Simulation summary

compound, space group, case, method, remark, result
ZnInGaO4, "R3m, No. 160", "substitutional P impurity at the Zn site (P_Zn), ordered model, charge +3, no free-carrier scattering, 1e20 defects/cm³", r²SCAN + T-matrix and Boltzmann transport, "this method missed its lab check on dopants that give free carriers; the defect's scattering is probably a little low; the real, disordered material conducts heat much less well", average inverse phonon lifetime due to defects at 0.5 THz 0.10 ns⁻¹; average inverse phonon lifetime due to defects at 1 THz 2.2 ns⁻¹
diamond cubic Si, Fd-3m, "W on Si's site, charge -1, 1 unpaired electron, no free-carrier scattering, 1e20 defects/cm³", r²SCAN + T-matrix and Boltzmann transport, this method missed its lab check on dopants that give free carriers; leaves out scattering by the defect's spin or reorientation; sensitive to a small gap between the defect's levels, average inverse phonon lifetime due to defects at 1 THz 1.3 ns⁻¹; average inverse phonon lifetime due to defects at 1.5 THz 13 ns⁻¹; average inverse phonon lifetime due to defects at 2 THz 310 ns⁻¹; average inverse phonon lifetime due to defects at 3 THz 96 ns⁻¹; average inverse phonon lifetime due to defects at 4 THz 140 ns⁻¹; average inverse phonon lifetime due to defects at 6 THz 120 ns⁻¹